Simulation summary

V5TiSb2 [P-4m2, #115], neutral Ti antisite on the vanadium site (Ti_V) (site 1 of 2), 32-atom supercell
functional: HSE12s
electronic DOS in a window of about ±0.4 eV centered on the Fermi energy: 0.625 states/eV per atom

Rh6SrSbAs3 [P-6m2, #187]
functional: PBEsol
electronic DOS in a window of about ±0.4 eV centered on the Fermi energy: 0.496 states/eV per atom